Computed values

GLLB-SC predicts that cubic BAs (space group F-43m) (+2% biaxial strain in the (110) plane) has a calculated smallest direct gap of 3.433 eV. Measurements on unstrained BAs (F-43m) find a smallest direct gap of 4.12 eV (298 K, ellipsometry).

SOGGA gives Al2As3In2P (space group P3m1) a calculated smallest direct gap of 0.805 eV.

AM05 predicts that CaCd2Te4Zn (space group R3m) has a calculated smallest direct gap of 0.880 eV.

PBE0-1/3 gives KHf2N3 (space group P-3m1) a calculated smallest direct gap of 4.957 eV.

DD-r2SCANH gives BiI2O2Sc (space group P4mm) (at the lattice parameters of YBiO2I2) a calculated smallest direct gap of 3.372 eV.

r2SCANh+SOC gives Ge2HfO8Zr (space group Cm) (under 20 GPa pressure) a calculated smallest direct gap of 5.856 eV.

r2SCAN+D4 gives Cs4RbCuO2Se (space group P4/mmm) a calculated smallest direct gap of 1.052 eV.

HSE06 gives Ca4ClSbTe2 (space group I4/mmm) a calculated smallest direct gap of 1.966 eV and a hole mass (harmonic mean over directions) of 0.585 m_e.

HSE06 predicts that AsMgO3 (space group R-3) has a calculated smallest direct gap of 3.528 eV.

HSE06 predicts that CaC2N2Se2 (space group C2/c) has a calculated smallest direct gap of 4.158 eV.

B3PW91 predicts that In6NP5 (space group Pmm2) has a calculated smallest direct gap of 0.756 eV.

DD-RSH-CAM predicts that ordered In0.75Al0.25As (space group I-42m) has a calculated smallest direct gap of 0.917 eV.